At the ωB97X-D3(BJ) level, gaseous MnCp(CO)2(NH3)⁺ (doublet, cation of: amminedicarbonyl(cyclopentadienyl)manganese) shows a Hirshfeld spin population on each carbonyl ligand of 0.00 and a Hirshfeld spin population on the ammine ligand of 0.02.